Experiment gives BiMnO3 (perovskite) a density of 8.43 g/cm³ (from unit-cell volume). When bismuth manganite in C2/c, monoclinic is calculated with r2SCAN, the mass density is 8.50 g cm⁻³, the energy above the lowest-energy combination of other phases is 34 meV/atom, the cohesive energy (E$_{coh}$) is 4.48 eV/atom and the total DOS at the Fermi energy is 0.03 per eV per atom.
We ran r2SCAN on LaMoN3 in R3c and found that its mass density is 7.00 g cm⁻³ and its cohesive energy (E$_{coh}$) is 5.88 eV/atom.
When Cs3AgGe4 in Pmmn is calculated with r2SCAN+rVV10, the mass density is 4.63 g cm⁻³ and the cohesive energy (E$_{coh}$) is 2.99 eV/atom.
We ran r2SCAN+rVV10 on BeNiTeU in P2$_1$/m, monoclinic and found that its mass density is 9.33 g cm⁻³, its energy above the lowest-energy combination of other phases is 163 meV/atom, its cohesive energy (E$_{coh}$) is 4.85 eV/atom and its total DOS at the Fermi energy is 0.48 per eV per atom.
We ran r2SCAN+U on Br$_2$CrI$_4$Th in Immm, orthorhombic and found that its mass density is 3.67 g cm⁻³ and its energy above the lowest-energy combination of other phases is 104 meV/atom.
We ran r2SCAN on LiMn$_4$N$_4$ in I4/m, tetragonal and found that its mass density is 5.00 g cm⁻³, its energy above the lowest-energy combination of other phases is 90 meV/atom, its cohesive energy (E$_{coh}$) is 4.25 eV/atom and its total DOS at the Fermi energy is 0.34 per eV per atom.
When Y2Fe2Co9Ni6 in R-3m is calculated with r2SCAN, the mass density is 8.15 g cm⁻³, the cohesive energy (E$_{coh}$) is 4.79 eV/atom and the total DOS at the Fermi energy is 0.781 per eV per atom.
When C14 Mg$_2$Y in P6$_3$/mmc, hexagonal is calculated with r2SCAN, the mass density is 2.92 g cm⁻³, the energy above the lowest-energy combination of other phases is -6 meV/atom, the cohesive energy (E$_{coh}$) is 2.62 eV/atom and the total DOS at the Fermi energy is 0.90 per eV per atom.
When Cu$_4$Na$_5$O$_9$ in C2/m, monoclinic is calculated with r2SCAN, the mass density is 4.08 g cm⁻³, the energy above the lowest-energy combination of other phases is 43 meV/atom and the cohesive energy (E$_{coh}$) is 3.70 eV/atom.
In the lab, AlNbTiV (bcc, Im-3m) shows a density of 5.59 g/cm³. We ran r2SCAN on AlNbTiV in F-43m, cubic and found that its mass density is 5.59 g cm⁻³, its energy above the lowest-energy combination of other phases is 2 meV/atom, its cohesive energy (E$_{coh}$) is 5.13 eV/atom and its total DOS at the Fermi energy is 0.33 per eV per atom.
We ran r2SCAN on Fe3Ga2Ge3 in P-4n2 and found that its mass density is 7.86 g cm⁻³, its energy above the lowest-energy combination of other phases is 132 meV/atom and its cohesive energy (E$_{coh}$) is 3.86 eV/atom.
When Fe$_2$NiSi$_2$ in C2/m, monoclinic is calculated with r2SCAN, the mass density is 6.94 g cm⁻³, the energy above the lowest-energy combination of other phases is 60 meV/atom, the cohesive energy (E$_{coh}$) is 4.95 eV/atom and the total DOS at the Fermi energy is 0.37 per eV per atom.
When CrAsO4 in P-421m is calculated with r2SCAN+U, the mass density is 5.54 g cm⁻³ and the energy above the lowest-energy combination of other phases is -44 meV/atom.
We ran r2SCAN+U on CrF$_6$Sr in C2/m, monoclinic and found that its mass density is 4.21 g cm⁻³ and its energy above the lowest-energy combination of other phases is -62 meV/atom.
When LiCr2F6 in Pc is calculated with r2SCAN+U, the mass density is 3.67 g cm⁻³ and the energy above the lowest-energy combination of other phases is 3 meV/atom.
We ran PBE on CsBe2F5 in P321 and found that its mass density is 2.96 g cm⁻³, its energy above the lowest-energy combination of other phases is -15 meV/atom and its cohesive energy (E$_{coh}$) is 4.95 eV/atom.
We ran PBEsol on FeScSi in Pnma, orthorhombic and found that its mass density is 5.02 g cm⁻³ and its total DOS at the Fermi energy is 1.09 per eV per atom.
When ReTcTe$_4$ in P-1, triclinic is calculated with r2SCAN+rVV10, the mass density is 8.57 g cm⁻³ and the cohesive energy (E$_{coh}$) is 4.32 eV/atom.
When Mg(HSO$_4$)$_2$·2H$_2$O in P-1, triclinic is calculated with r2SCAN+D3, the mass density is 2.28 g cm⁻³ and the energy above the lowest-energy combination of other phases is 19 meV/atom.
We ran r2SCAN on Cs$_3$F$_6$La in P2$_1$/c, monoclinic and found that its mass density is 4.25 g cm⁻³, its energy above the lowest-energy combination of other phases is 24 meV/atom and its cohesive energy (E$_{coh}$) is 4.64 eV/atom.
When C15 YFe2 in Fd-3m is calculated with r2SCAN, the mass density is 6.68 g cm⁻³, the cohesive energy (E$_{coh}$) is 4.44 eV/atom and the total DOS at the Fermi energy is 1.136 per eV per atom.
We ran r2SCAN on B$_5$CTa$_4$ in Cmcm, orthorhombic and found that its mass density is 13.17 g cm⁻³, its energy above the lowest-energy combination of other phases is 29 meV/atom, its cohesive energy (E$_{coh}$) is 7.77 eV/atom and its total DOS at the Fermi energy is 0.25 per eV per atom.
We ran r2SCAN on RbSCN in Cm and found that its mass density is 2.42 g cm⁻³, its energy above the lowest-energy combination of other phases is 47 meV/atom and its cohesive energy (E$_{coh}$) is 4.53 eV/atom.
We ran PBE on CeIr$_2$Si in I4$_1$/amd, tetragonal and found that its mass density is 12.41 g cm⁻³, its energy above the lowest-energy combination of other phases is -45 meV/atom, its cohesive energy (E$_{coh}$) is 6.88 eV/atom and its total DOS at the Fermi energy is 1.01 per eV per atom.